According to HSE06 hybrid DFT, the (102) surface of ZnPt(CN)4 (P42/mcm) (ending in N (out of CN) over C (out of CN) and CN, from the bulk band edges) has an electron affinity of 2.69 eV.